Computed values

With rev-vdW-DF2//r2SCAN+rVV10, we obtain for the reaction Mo(CO)6 → MoC6O6(NH2)* (in which the surface's Si-N bond parts, with what it took from the surface in brackets) at a full inhibitor layer of HCOOH (bound by HCOOH + NH2* → CHO2* + NH3; 4.3 per nm²), less one molecule per cell, on amorphous Si3N4 with 4.3 NH2 and 4.3 NH per nm² (1.16 nm² cell) (remark: not checked against measurements; an unconfirmed saddle; its edge-sharing tetrahedra may be unusually reactive; one patch of a glass that a learned potential made; the slab has a lower form) a transition-state energy (relative to the separated reactants) of 0.79 eV, an activation barrier (from the adsorbed state) of 1.33 eV and a shift of the transition-state energy by the inhibitor (inhibited less uninhibited surface, each at its best site) of -0.25 eV. Calculations on the reaction O-H* + HfCp(NMe2)3 → O-Hf(C5H5)(NMe2)2* + HNMe2 (HfCp(NMe2)3 = (cyclopentadienyl)tris(dimethylamido)hafnium) at a full inhibitor layer of 2,2,6,6-tetramethyl-3,5-heptanedione (enol) (bound by Hthd + OH* → C11H19O2* + H2O; 1.7 per nm²), less one molecule per cell, on a-HfO2 with a surface OH coverage of 6.7 per nm² (A = 1.19 nm² per cell) with ωB97M-V//r2SCAN+rVV10 (remark: not checked against measurements; one patch of a glass that a learned potential made) yield a transition-state energy (relative to the separated reactants) of -1.09 eV, an activation barrier (from the adsorbed state) of 0.23 eV, a shift of the transition-state energy by the inhibitor (inhibited less uninhibited surface, each at its best site) of 0.72 eV, a reaction energy (from the separated reactants to the adsorbed products) of -1.90 eV and a reaction energy (from the separated reactants to the separated products) of -1.57 eV. Calculations on the reaction Mo(PhEt)2 → C16H19Mo* + H* (by C-H scission; Mo(PhEt)2 = bis(ethylbenzene)molybdenum) at a full inhibitor layer of acetic acid (bound by AcOH → C2H3O2* + ½ H2; 7.4 per nm²) on W(110) (clean surface) (A = 1.48 nm² per cell) with optB88-vdW//r2SCAN+rVV10 (remark: not checked against measurements; a structure isn't fully relaxed; from a constrained structure, not a true saddle; the inhibitors move aside, over an unknown barrier) yield a transition-state energy (relative to the separated reactants) of 4.41 eV, an activation barrier (from the adsorbed state) of 5.34 eV and a shift of the transition-state energy by the inhibitor (inhibited less uninhibited surface, each at its best site) of 7.30 eV. With rev-vdW-DF2//r2SCAN+rVV10, we obtain for the reaction MoF6 → MoF5* + F* at a full inhibitor layer of bis(dimethylamino)dimethylsilane (bound by SiMe2(NMe2)2 + H* → SiC4H12N* + C2H7N; 2.1 per nm²), less one molecule per cell, on a-SiO2 with a surface OH coverage of 4.1 per nm² (A = 1.45 nm² per cell) (remark: not checked against measurements; one patch of a glass that a learned potential made; the reference layer relaxed to a lower form; the slab has a lower form) a transition-state energy (relative to the separated reactants) of 1.41 eV. With HSE06-D3(BJ)//r2SCAN+rVV10, we obtain for the etch step (*Ge)SiCl3 + Cl(g) → *Ge• + SiCl4(g) (Cl• breaking the last Si-Ge back bond, from the Si side; once the site has reacted with 2 Cl2; Ge in place of three of the site's Si neighbours) on Si(100)-(2×1), with one Cl on each dimer atom (1.18 nm² cell) (remark: this method missed its lab check on barriers; a lower path may exist; includes the strain of a crowded layer; semilocal DFT tends to lower or remove radicals' barriers; without the halogen atom's spin-orbit coupling) a transition-state energy (relative to the separated reactants) of 0.35 eV. With optB88-vdW//r2SCAN+rVV10, we obtain for the reaction Ru(tmm)(CO)3 → Ru(tmm)(CO)2* + CO* (Ru(tmm)(CO)3 = tricarbonyl(trimethylenemethane)ruthenium) at a full inhibitor layer of ethanol (bound by EtOH → C2H5O* + ½ H2; 4.7 per nm²), less one molecule per cell, on bare Cu(111) (1.48 nm² cell) (remark: not checked against measurements; the inhibitors move aside, over an unknown barrier; the top may be a constrained point on the way into the layer) a transition-state energy (relative to the separated reactants) of 0.73 eV and a shift of the transition-state energy by the inhibitor (inhibited less uninhibited surface, each at its best site) of 0.77 eV. Calculations on the reaction Mo(cht)(CO)3 → Mo(cht)(CO)2* + CO (Mo(cht)(CO)3 = tricarbonyl(cycloheptatriene)molybdenum) at a full inhibitor layer of (dimethylamino)trimethylsilane (bound by SiMe3(NMe2) + H* → SiC3H9* + C2H7N; 2.7 per nm²), less one molecule per cell, on a-Al2O3 with a surface OH coverage of 7.2 per nm² (A = 1.11 nm² per cell) with ωB97M-V//r2SCAN+rVV10 (remark: not checked against measurements; an unconfirmed saddle; one patch of a glass that a learned potential made; the slab has a lower form) yield a transition-state energy (relative to the separated reactants) of 0.40 eV, an activation barrier (from the adsorbed state) of 1.50 eV and a shift of the transition-state energy by the inhibitor (inhibited less uninhibited surface, each at its best site) of 0.22 eV. Calculations on the reaction Ru(tmm)(CO)3 → Ru(tmm)(CO)2* + CO* (Ru(tmm)(CO)3 = tricarbonyl(trimethylenemethane)ruthenium) at a full inhibitor layer of butylphosphonic acid (bound by BuPO3H2 → PC4H10O3* + ½ H2; 5.7 per nm²) on Ru(0001) (clean surface) (A = 1.57 nm² per cell) with optB88-vdW//r2SCAN+rVV10 (remark: not checked against measurements; a structure isn't fully relaxed; a surface atom is drawn up, over an unknown barrier; from a constrained structure, not a true saddle; other bonds change too; the reference layer relaxed to a lower form) yield a transition-state energy (relative to the separated reactants) of 4.96 eV, an activation barrier (from the adsorbed state) of 5.49 eV and a shift of the transition-state energy by the inhibitor (inhibited less uninhibited surface, each at its best site) of 8.11 eV. Calculations on the reaction Si-H + H2O → Si-OH + H2 of one molecule with one Si-H bond in amorphous Si44N62H26 (a model of SiN:H at 20 at.% H concentration) (for a single 1.48 Å bond judged typical, the attacked silicon binding hydrogen at 1.48 Å and three nitrogen atoms at 1.74, 1.75 and 1.78 Å, the leaving hydrogen binding 1 Si) with r2SCAN on r2SCAN+rVV10 geometries (remark: barely checked against measurements; the glass is a bond-switching model; probably about 0.2 eV too low, to judge by coupled cluster on molecules) yield a transition-state energy (relative to the free gas and the empty glass) of 1.66 eV and an activation barrier (from the molecule's lowest state beside the bond) of 2.16 eV. With r2SCAN+rVV10, we obtain for the reaction Mo(PhEt)2 → C16H19Mo* + H* (by C-H scission, on the surface's metal atoms; Mo(PhEt)2 = bis(ethylbenzene)molybdenum) at a full inhibitor layer of pyridine (bound by pyridine → C5H4N* + ½ H2; 4.5 per nm²), less one molecule per cell, on clean TiN(100) surface (A = 1.78 nm² per cell) (remark: not checked against measurements; a structure isn't fully relaxed; an unconfirmed saddle) a transition-state energy (relative to the separated reactants) of 1.47 eV and a shift of the transition-state energy by the inhibitor (inhibited less uninhibited surface, each at its best site) of 1.54 eV. With PBE0-D3(BJ) on r2SCAN+rVV10 geometries, we obtain for the reaction Al-N + H2O → Al-OH + H-N of one molecule with one Al-N bond in AlN (amorphous) (one Al–N bond (2.04 Å, chosen for a low saddle-point energy), Al under attack 4-fold coordinated by N, leaving N 4-fold by Al at 87°, 114° and 116° to the bond) (remark: barely checked against measurements; a learned potential made the glass; probably about 0.2 eV too low, to judge by coupled cluster on molecules; the search is unsure in glasses with a metal) a transition-state energy (relative to the free gas and the empty glass) of 0.11 eV and an activation barrier (from the molecule's lowest state beside the bond) of 0.14 eV. Calculations on the reaction [C4H7O]* + Ru(EtCp)2 → EtCp* + [C4H7O]Ru(EtCp)* (Ru(EtCp)2 = bis(ethylcyclopentadienyl)ruthenium) at a full inhibitor layer of butanal (bound by butanal → C4H7O* + ½ H2; 6.1 per nm²) on Co(0001) (clean surface) (A = 1.47 nm² per cell) with optB88-vdW//r2SCAN+rVV10 (remark: not checked against measurements; a structure isn't fully relaxed; a surface atom is drawn up, over an unknown barrier; from a constrained structure, not a true saddle) yield a transition-state energy (relative to the separated reactants) of 7.91 eV and an activation barrier (from the adsorbed state) of 8.58 eV.